DFT results

La4NiIn3 (space group Pmm2) by r2SCAN+rVV10 => V/N 29.8 Å3/atom
TiAgZnCd (space group P4mm, no. 99) by GAM => V/N 18.2 Å3/atom
GeSi7 (space group P-4m2), -3% uniaxial strain along [001] by Tersoff (force field) => V/N 20.1 Å3/atom
In7N3Sb4 (space group R3), at 4 GPa by LDA => V/N 22.7 Å3/atom